With DFT (PBEsol), we obtain for InAu$_2$Sb(100) in Pmmn (film thickness 8.7 Å) a density of states within about 0.2 eV of the Fermi energy of 0.334 states/eV per atom.

Calculations on Y$_3$Pd$_2$(100) in P4/mbm (film thickness 11.5 Å) with DFT (r2SCAN) yield a density of states within about 0.2 eV of the Fermi energy of 0.936 states/eV per atom.

With hybrid DFT (HSE06), we obtain for Ti$_2$Ga$_5$(100) in P4/mbm (film thickness 13.6 Å) a density of states within about 0.2 eV of the Fermi energy of 0.526 states/eV per atom.

Calculations on PdNiIn$_2$(110) in Fm$\bar{3}$m (film thickness 9.0 Å) with DFT (PBEsol) yield a density of states within about 0.2 eV of the Fermi energy of 0.475 states/eV per atom.

With PBEsol+D3(BJ), we obtain for Ag$_2$SbF$_8$(100) in C2/m (film thickness 10.0 Å) a density of states within about 0.2 eV of the Fermi energy of 0.298 states/eV per atom.

Calculations on the (101) surface of NiCuIn4 in P4/mmm (14.3 Å film) with DFT (PBEsol) (remark: doubtful) yield a density of states within about 0.2 eV of the Fermi energy of 0.470 states/eV per atom.

With BEEF-vdW, we obtain for chromium gallium carbide(11$\bar{2}$0) in R3m (film thickness 8.5 Å) a density of states within about 0.2 eV of the Fermi energy of 0.674 states/eV per atom, a spin polarization P close to the Fermi level of 23.29 % and a maximum site-projected spin moment of 2.371 μ_B.

Calculations on LiSnS$_2$(11$\bar{2}$0) in R$\bar{3}$m (film thickness 9.4 Å) with hybrid DFT (HSE06) yield a density of states within about 0.2 eV of the Fermi energy of 0.140 states/eV per atom.

Calculations on CuZn$_3$Ga(010) in Cmcm (film thickness 11.5 Å) with DFT (LDA) (remark: doubtful) yield a density of states within about 0.2 eV of the Fermi energy of 0.320 states/eV per atom.

With vdW-DF3-opt2, we obtain for SrNiAgGe in P4/nmm a density of states within about 0.2 eV of the Fermi energy of 0.650 states/eV per atom.

Calculations on FeCoZn in I4mm with hybrid DFT (HSE06) yield a density of states within about 0.2 eV of the Fermi energy of 0.223 states/eV per atom, a spin polarization P close to the Fermi level of -6.98 % and a maximum site-projected spin moment of 3.357 μ_B.

Calculations on ZrSb(010) in Cmcm (film thickness 15.6 Å) with r²SCAN+SOC yield a density of states within about 0.2 eV of the Fermi energy of 0.653 states/eV per atom.

With hybrid DFT (HSE06), we obtain for the (100) surface of Y2ZnSn in P21/m (11.2 Å film) a density of states within about 0.2 eV of the Fermi energy of 0.735 states/eV per atom.

With DFT (r2SCAN), we obtain for a slab cut parallel to the (110) plane of Mg$_3$Ir$_2$Ag (approximately 11 Å thick, indexed in the ordered unit cell, with Cu on the outermost Ag sites) a density of states within about 0.2 eV of the Fermi energy of 0.381 states/eV per atom.

With WC, we obtain for vanadium monoxide(100) in P4/nmm (film thickness 7.0 Å) a density of states within about 0.2 eV of the Fermi energy of 0.804 states/eV per atom.

With DFT (PBEsol), we obtain for a slab cut parallel to the (100) plane of CaCo$_4$As$_2$ (approximately 14 Å thick, indexed in the ordered unit cell, with Bi on the outermost As sites) (remark: doubtful) a density of states within about 0.2 eV of the Fermi energy of 1.139 states/eV per atom.

With DFT (r2SCAN), we obtain for the (110) surface of Zr3Ti2N5 in I4/mmm (8.9 Å film) a density of states within about 0.2 eV of the Fermi energy of 0.416 states/eV per atom.

With optB88-vdW, we obtain for the (110) surface of Y3PdZn2 in P4/mmm (9.9 Å film) a density of states within about 0.2 eV of the Fermi energy of 0.849 states/eV per atom.

Calculations on Hf$_6$N$_5$(110) in C2/m (film thickness 9.1 Å) with r²SCAN+rVV10 yield a density of states within about 0.2 eV of the Fermi energy of 0.411 states/eV per atom.

With r²SCAN+rVV10, we obtain for NiCu$_4$(110) in I4/m (film thickness 4.0 Å) (remark: doubtful) a density of states within about 0.2 eV of the Fermi energy of 0.551 states/eV per atom.

Calculations on the (110) surface of Ti4Rh5Al in P4/mmm (6.2 Å film) with DFT (PBEsol) yield a density of states within about 0.2 eV of the Fermi energy of 0.922 states/eV per atom.

Calculations on Sr$_2$PdGa$_{10}$(101) in I4/mmm (film thickness 12.9 Å) with DFT (PBEsol) (remark: doubtful) yield a density of states within about 0.2 eV of the Fermi energy of 0.342 states/eV per atom.

Calculations on fluorite-type AuGa$_2$ with WC yield a density of states within about 0.2 eV of the Fermi energy of 0.314 states/eV per atom and a mean magnitude of the group velocity on the Fermi surface of 11.16 10⁵ m/s.

With DFT (PBEsol), we obtain for La$_3$Au$_2$Si$_4$(010) in C2/m (film thickness 6.4 Å) a density of states within about 0.2 eV of the Fermi energy of 0.683 states/eV per atom.